Computed values

Ti₃IrGa₅ [P6̄2m]
functional: optB88-vdW
average volume per atom: 16.2 A^3/atom

Ga₂AlN₂Sb [P3m1]
functional: hybrid DFT (HSE06)
average volume per atom: 16.2 A^3/atom

CaHgO₂ [P6₃/mmc]
functional: DFT (PBEsol)
average volume per atom: 17.0 A^3/atom

VCr₃ [Fm3̄m]
functional: DFT (r2SCAN)
average volume per atom: 11.6 A^3/atom